Calculations on TlCrO2Cl2 (Pmm2) with LDA yield a volume of 17 Å³ per atom.

With PBEsol, we obtain for Pt_Au (14-fold site) in Ca4Au3Sb (No. 139) (1-in-12 replacement) a substitutional energy of 0.2 eV.

Calculations on Ge_In in Mg2AuIn (No. 123) (1-in-8 replacement) with HSE06 yield a DOS within ~0.4 eV of E_F of 0.285 states/eV per atom.

With MACE-MPA-0 (machine-learned potential), we obtain for Zn_Al (10-fold site) in NiAl2 (No. 139) (1-in-20 replacement) a substitutional energy of 0.8 eV.

With PET-MAD-S 1.6 (machine-learned potential), we obtain for Au2AgCuIn (No. 160) a softest optical mode frequency at q = 0 (negative if unstable) of 43.61 cm-1.

With SevenNet-0 (machine-learned potential), we obtain for Sc6PtSe2 (No. 189) a bulk modulus of 94 GPa.

Calculations on ordered In0.2Al0.8Sb (100) (No. 119) (film thickness 4.4 Å) with PET-MAD-S 1.6 (machine-learned potential) yield a surface energy σ of 0.5 J/m².

Calculations on H_C (site 1 of 3) in Hf3Zr2C3N2 (No. 8) (1-in-9 replacement) with PET-OMat-S (machine-learned potential) yield a substitutional energy of 1.5 eV.